First-principles data

With AM05, we obtain for As2 Ba2 Ca1 in Ibam a computed smallest direct gap of 0.570 eV.
With SCAN+rVV10, we obtain for cubic CaRuO3 in Pm-3m a computed band gap of 0.00 eV. When CaRuO3 (Pnma) is measured, the band gap is 0 eV (a metal, no gap).
Calculations on Au1 Co1 O2 in P63/mmc with HSE yield a volume of 10.9 Å³/atom.
Calculations on CdCuZn2O4 in P2/m with r²SCAN yield a density of 7.189 g/cm³, a mean distance to the nearest neighbour of 2.050 Å, a lattice constant a of 5.361 Å, a lattice constant b of 3.104 Å, a lattice constant c of 5.382 Å and a β of the conventional cell of 107.0 °.
Calculations on SnO in Pca21 (+3% uniaxial strain along [100]) with WC yield a computed smallest direct gap of 1.723 eV. Experiment gives unstrained SnO (P4/nmm) a smallest direct gap of 2.27 eV.
With rVV10, we obtain for ZnCoSe2 in P-4m2 (remark: not the ground state) a formation energy of -0.15 eV/atom.
With HSE06+D3(BJ), we obtain for carbon diselenide (CSe2) in P42/mnm a computed smallest direct gap of 2.870 eV.
Calculations on ordered Hf0.2Ti0.8C in R-3m (uniaxial strain ∥ [11-20]: +3%) with GFN1-xTB (tight binding) yield an energy relative to the unstrained cell of 9.191 meV/atom and a uniaxial stress, positive in tension of 9.242 GPa.